Computed values

According to PBEsol, the O_i⁰ defect in IrTi6Ge2 [P-62m] (27-atom cell, from the pure elements) has a ΔEf of -3.74 eV.
At the TM level, HgCdSSe [Cm] (remark: doubtful: it includes the strain energy of another functional's geometry) shows a ΔE_mix vs. R3m Hg2SSe and R3m Cd2SSe of 6.343 meV per atom.
At the PBEsol level, the (11-20) surface of InB2P2As [P3m1] (3.5 Å film) shows a calculated band gap of 1.25 eV.
Measurements on AgCl (Fm-3m) find an ionisation energy of 6 eV (photoemission threshold). At the PBEsol level, the (11-20) surface of silver(I) chloride [R3m] (8.4 Å film) shows an ionization energy of 6.46 eV.
According to r2SCAN, VHfTa8B12 [C2/m] has an average nearest-neighbor distance around V (CN = 12) of 2.447 Å and an average nearest-neighbor distance around Hf (CN = 12) of 2.454 Å.
According to HSE06, the V_W⁰ defect (next to 8 W) in W5Ta2Ti [I4/mmm] (32-atom cell) has a near-Fermi-level density of states (DOS, window half-width ≈ 0.4 eV) of 0.718 states/eV per atom.
At the r2SCAN level, the Co_Si defect in magnesium orthosilicate [Fd-3m] (1 in 8) shows a total spin magnetic moment of the cell of 5 Bohr magnetons and a highest spin moment of any atom of 3.132 Bohr magnetons.
According to r2SCAN, ZrMgK2Se3S [Pm] has an average nearest-neighbor distance around S (CN = 3) of 2.665 Å and an average nearest-neighbor distance around Se (CN = 3) of 2.732 Å.
According to r2SCAN, the (100) surface of BiLaTe [Pnma] (4.0 Å film) has a WF of 4.06 eV.
At the vdW-DF3-opt1 level, the (010) surface of MoTa2Zr2C5 [Imm2] (4.5 Å film) (remark: doubtful) shows a near-Fermi-level density of states (DOS, window half-width ≈ 0.2 eV) of 0.376 states/eV per atom.
At the PBEsol level, Ga5Co4Fe [P4/mmm] shows a transverse elastic wave velocity in the polycrystal of 3.178 km s⁻¹ and an elastic-constant Debye temperature TD of 468.5 K.
At the MACE-MPA-0+D3(BJ) (machine-learned potential) level, VBaF6 [R-3m] (remark: doubtful: the cell is unstable against strain in DFT) shows a polycrystalline shear modulus in the Voigt-Reuss-Hill approximation of 22.23 GPa, a polycrystalline Young's modulus (Hill) of 58.28 GPa, a c11 of 91.02 GPa, a c12 of 45.79 GPa, a c13 of 24.75 GPa and a c33 of 92.01 GPa.